DFT results

According to HSE03, ScCoIr2B2 (space group Cccm) (+2% biaxial strain in the (010) plane, other dimensions held) has a computed band gap of 0.00 eV.

At the GGA-PBEsol level, Na₂InGaH₄ (space group Amm2) (remark: without LO-TO splitting) shows a highest zone-center phonon frequency of 1616 cm⁻¹.

According to r²SCAN, Cd₄HgS₅ (space group I4̄) has a density of 5.275 g/cm³, a mean distance to the nearest neighbour of 2.546 Å, a lattice constant a of 9.309 Å, a lattice constant c of 5.888 Å and a mean distance from the S site to its 4 nearest neighbours of 2.550 Å. As measured, Cd4HgS5 (phase not stated) has a density of 5.492 g/cm³ (orthorhombic, calculated from X-ray cell).

At the HSE level, Rb₃LuBr₅Cl (space group P1) shows an energy of mixing from Rb3LuCl6 and Rb3LuBr6 in the R-3 structure of -1.598 meV/atom.